Simulation summary

Calculations on Au<sub>6</sub>Ca<sub>2</sub>LiMg<sub>3</sub> in Cmmm with optB88-vdW (remark: doubtful: it includes the strain energy of another functional's geometry) yield an energy of mixing from CaMgAu2 and LiMgAu2 in the P4/mmm structure of 14.52 meV/atom.